At the HSE06 level, hydrogen interstitial near the heterointerface of an amorphous Al2O3 film on amorphous InGa3Zn2O8 (within amorphous InGa3Zn2O8, 4.0 Å off interface 1, attached to 1 O in charge state q = +1, to 1 Ga and 1 Zn in charge state q = -1) (remark: one site in one model; a metastable level; the glass itself may hold the carrier; includes a wider rearrangement of the stack; this method missed its lab check) shows an ε(0/-1) − E_VBM, a-InGa3Zn2O8 of 0.80 eV, a thermodynamic transition level (0/-1), energy below the conduction band minimum of amorphous InGa3Zn2O8 of 2.06 eV, an ε(0/-1) − E_VBM, a-Al2O3 of 0.57 eV and a thermodynamic transition level (0/-1), energy below the conduction band minimum of amorphous Al2O3 of 4.87 eV.
At the HISS level, a vacant Ga site near the interface of an amorphous HfO2 overlayer on amorphous InGa3Zn2O8 (within non-crystalline InGa3Zn2O8, 3.0 Å from interface no. 1) (remark: one site in one model; the defect moves or rebonds away from this site; includes a wider rearrangement of the stack; the same calculation in HSE06 missed its lab check) shows an ε(+2/0) − E_VBM, a-InGa3Zn2O8 of 1.58 eV.